Calculated properties

According to LDA, Br$_{\mathrm{Te}}$ in tin ditelluride [Pa$\bar{3}$] (1 out of 16) has a mean density of states in a window of roughly ±0.4 eV centred on E$_{F}$ of 0.293 states/eV per atom.
At the SCAN level, LuAu$_{2}$In [Fm$\bar{3}$m] shows a mean density of states in a window of roughly ±0.4 eV centred on E$_{F}$ of 0.360 states/eV per atom.